Simulation summary

melt-quenched amorphous Ti₂₃.₆Si₅.₁Ge₃La₂O₆₆.₃ was studied in r2SCAN+rVV10 (remark: a learned potential made the glass; this method failed its lab check; its conductivities tend to be low), where its k_AF (T = 300 K) equals 0.987 W/(m K) and its thermal diffusivity a (T = 300 K) equals 0.415 mm²/s. melt-quenched amorphous SiC:H (13 at.% Si, 61 at.% C and 26 at.% H, 2.072 g/cc) was studied in r2SCAN+rVV10 (remark: a learned potential made the glass; this method failed its lab check; its conductivities tend to be low), where its k_AF (T = 300 K) equals 0.958 W/(m K) and its thermal diffusivity a (T = 300 K) equals 0.534 mm²/s. Within r2SCAN+rVV10, melt-quenched amorphous Si₃₅.₁Ba₈.₂O₁₃N₄₃.₆ (remark: a learned potential made the glass; this method failed its lab check; its conductivities tend to be low) is found to have a k_AF (T = 300 K) of 0.813 W/(m K) and a thermal diffusivity a (T = 300 K) of 0.438 mm²/s. melt-quenched amorphous Si₂₃.₅Y₁₅.₁O₄₄.₈N₁₆.₆ was studied in r2SCAN+rVV10 (remark: a learned potential made the glass; this method failed its lab check; its conductivities tend to be low), where its k_AF (T = 300 K) equals 0.778 W/(m K) and its thermal diffusivity a (T = 300 K) equals 0.374 mm²/s. Within r2SCAN+rVV10, melt-quenched amorphous In₃₁Zn₅.₂Ge₄O₅₉.₈ (remark: a learned potential made the glass; this method failed its lab check; its conductivities tend to be low) is found to have a k_AF (T = 300 K) of 0.744 W/(m K) and a thermal diffusivity a (T = 300 K) of 0.301 mm²/s. melt-quenched amorphous Si:H (95 at.% Si and 5 at.% H, 2.312 g/cc) was studied in r2SCAN+rVV10 (remark: a learned potential made the glass; this method failed its lab check; its conductivities tend to be low), where its k_AF (T = 300 K) equals 0.751 W/(m K) and its thermal diffusivity a (T = 300 K) equals 0.442 mm²/s. Within r2SCAN+rVV10, melt-quenched amorphous Sn₂₇.₄Ga₄.₆Zn₃.₂O₆₄.₉ (remark: a learned potential made the glass; this method failed its lab check; its conductivities tend to be low) is found to have a k_AF (T = 300 K) of 0.823 W/(m K) and a thermal diffusivity a (T = 300 K) of 0.329 mm²/s. Within r2SCAN+rVV10, amorphous Sn80In14Si6 oxide (remark: a learned potential made the glass; this method failed its lab check; its conductivities tend to be low) is found to have a k_AF (T = 300 K) of 0.763 W/(m K) and a thermal diffusivity a (T = 300 K) of 0.319 mm²/s.